First-principles data

Q: What does hybrid DFT (HSE06) give for an interstitial H atom near the interface of SiO2 with GaN(1-100) (3.5 Å inside a-SiO2 from interface 2, coordinated by 1 O (q = +1) or 1 Si (q = -1)) (remark: one site in one model; one charge is only metastable; its depth differs with its charge; this method missed its lab check)?
A: The (+1/0) charge transition level above the VBM of GaN is 4.60 eV, the Ec − E(+1/0), GaN is -1.39 eV, the E(+1/0) − EV, with EV of amorphous SiO2 is 5.76 eV and the (+1/0) charge transition level below the CBM of amorphous SiO2 is 1.71 eV.